DFT results

rhombohedral PtPd$_2$Rh$_4$ (R-3m, #166) / r2SCAN / crystallographic density D$_x$ 13.61 g cm⁻³ / energy relative to the most stable decomposition products 37 meV per atom / E$_{coh}$ 5.07 eV per atom / density of states at the Fermi level 1.56 per eV per atom
tetragonal Al$_5$AgS$_8$ (P-42m, #111) / HSE06 / calculated band gap 2.93 eV
tetragonal PtLa$_2$Sb$_2$ (I-42d, #122) / r²SCAN+rVV10 / crystallographic density D$_x$ 7.99 g cm⁻³ / energy relative to the most stable decomposition products 39 meV per atom / E$_{coh}$ 5.37 eV per atom / density of states at the Fermi level 0.10 per eV per atom
orthorhombic CrCuO$_4$ (Cmcm, #63) / r²SCAN+U / heat of formation -1.36 eV per atom
monoclinic Be$_2$Co$_2$Zr (C2/m, #12), NM calculation / r2SCAN / mean atomic volume 11.6 Å³/atom
tetragonal AlPrCaO$_4$ (I4mm, #107) / HSE06 (remark: 4f levels left out) / calculated E$_g$ (direct) 5.06 eV / calculated E$_g$^SOC 4.50 eV
AgCd2InSe4 (I-42m) / HSEsol / calculated band gap 1.11 eV
rhombohedral LaY$_2$O$_4$HSe (R-3m, #166) / optB86b-vdW / mean atomic volume 15.6 Å³/atom
rhombohedral Al$_4$RuCo$_3$ (R-3m, #166) / r2SCAN / heat of formation -0.59 eV per atom
tetragonal AuK$_3$O$_2$ (P4$_1$2$_1$2, #92) / HSE06 / calculated band gap 3.54 eV
rhombohedral Cd$_2$Ca$_2$P$_2$Se (R-3m, #166) / r2SCAN / optical dielectric constant calculated with r2SCAN 7.96
orthorhombic IrSnO$_4$ (Cmmm, #65), point defect $\mathrm{Vac_{O}}^{0}$ / r2SCAN / change in net magnetic moment per vacancy 0.92 μB
orthorhombic CdP$_8$N$_{14}$ (Cmce, #64) / r²SCAN+rVV10 / bulk elastic modulus 139 GPa
orthorhombic Mo$_3$Fe$_2$Li$_2$O$_{12}$ (Pbcn, #60) / r²SCAN+U / heat of formation -1.98 eV per atom
HgZn6BeTe8 (P-42m) / r2SCAN / mean atomic volume 28.5 Å³/atom
orthorhombic Na$_2$TeO$_4$ (Pbcn, #60), (130)-oriented surface / r2SCAN / E$_{surf}$ 0.63 J m-2